DFT results

According to r2SCAN+D3(BJ)-ATM, a titanium substitutional on vanadium (Ti_V) in ZnRhRuV in #216 (1 in 8) has a density of states within about 0.4 eV of the Fermi energy of 0.205 states/eV per atom.

According to HSE12, TiS in P63/mmc has a density of states within about 0.4 eV of the Fermi energy of 0.323 states/eV per atom.

At the r2SCAN level, SnZnPb2Se2Te2 in #2 (remark: doubtful: the cell and its end members may not have kept one structure) shows a ΔE_mix vs. P2/m PbSnSeTe and P2/m PbZnSeTe of 23.39 meV/atom.

According to r2SCAN+D3(BJ), Sb substituting for P (site 2 of 2) in HgP2 in Cm (1 in 24) has a substitutional energy of 0.39 eV.